## zinc-blende GaSb in F-43m, no. 216, antisite Ga on the Sb sublattice neighboring Be incorporated on the Ga sublattice (Ga_Sb–Be_Ga), defect charge -1, point group C3v
r²SCAN results
Be–Sb separation averaged over 3 neighbours of the defect's beryllium atom (64-site supercell, single-k-point sampling): 2.416 Å
net μ_spin: 0 μ_B